First-principles data

formula & space group & functional & result \\
\hline
tetragonal BaFeH$_8$ & P4/nmm, No. 129 & r²SCAN & volume 9.2 Å³ per atom \\
orthorhombic KNiPO$_4$ & Pna2$_1$, No. 33 & r2SCAN+U & net spin moment 0.00 μB/atom \\